| crystal | symmetry | system | theory | remark | result |
|---|---|---|---|---|---|
| stibnite antimony trisulfide | Pnma, No. 62 | Ni$_{\mathrm{i}}$ | DD-RSH-CAM | this charge state isn't settled | nearest-neighbour Ni–S distance, charge state +3 2.38 Å; nearest-neighbour Ni–S distance, charge state +2 2.36 Å; nearest-neighbour Ni–S distance, charge state +1 2.29 Å; nearest-neighbour Ni–S distance, charge state -1 2.33 Å |
| gaseous RuH(CH2CHCH2)2Cl | - | - | ωB97X-D3(BJ) | a species has a lower, rearranged form | μ$_{tot}$ 5.14 D |
| the aqueous cleavage of the Si-N bond of Si(NHSiH3)2(NH2)-NH2 (a cluster model of silicon nitride) by H2F3⁻ | - | 3 further explicit waters, etchant at 1 mol/L, associative path | r2SCAN-D4/SMD//B3LYP-D4 | this method missed its lab check | complexation free energy at 25 °C (reactant complex minus separated reactants) -8.7 kJ/mol; Gibbs energy of activation Δ‡G for TS1 measured from the isolated reactants (formation of the Si-F bond, 25 °C) 6.9 kJ/mol; free energy of the adduct intermediate relative to the isolated reactants at 25 °C -50.9 kJ/mol; Gibbs free energy change ΔG on going from the separated reactants to the second TS (Si–N scission) at 25 °C -26.3 kJ/mol; G$_{rel}$ of the product complex (25 °C, reference: infinitely separated reactants) -99.7 kJ/mol |
| monoclinic hafnium oxide | - | Si$_{\mathrm{Hf}}$-Sr$_{\mathrm{Hf}}$ complex, charge -1, spin 1/2, about C1 symmetry, nucleus: Sr with 7 O at 2.27 to 2.61 Å, part of the defect, 4.41 Å from the atom with the most spin | DD-PBE0 on HSE06 geometries | this charge is never the stable one; the sign means little, as η is near 1 | ⁸⁷Sr quadrupole coupling e²Qq/h -97.0 MHz |
| clean (2 × 1) Ge(001) surface | - | band of the symmetric Ge-H stretch of GeH3 bonded to Ge (one mode per cell) at the reacting site after the step GeH4(g) → GeH3* + H* (at the two atoms of one dimer (bare Ge and bare Ge)), in-plane cell area of 2.6 nm² | rev-vdW-DF2 | the product may have lower forms | ω$_{harm}$ 2024 cm^-1 |
| orthorhombic germanium selenide | - | Cd$_{\mathrm{Ge}}$, each chemical potential set to the energy per atom of the pure element | r2SCAN+rVV10 with HSE06 band edges | not checked against measurements | defect formation energy at mid-gap -0.31 eV; most stable charge state with the Fermi level at midgap 0.00 e |
| conversion of the ring species cyclo[CH(O)CHCHCHCH]* to cyclo[CCHCH(O)CHCH]* with release of H* onto Rh(100) | - | - | rev-vdW-DF2 | not checked against measurements | ΔE of reaction with adsorbates at infinite separation 0.45 eV |
| isolated In adatom at the A step of stepped Hf(0001) (square microfacet) | - | - | GGA-PBEsol | - | step attachment energy at the ascending step edge, relative to the terrace (negative if bound to the step) -0.585 eV |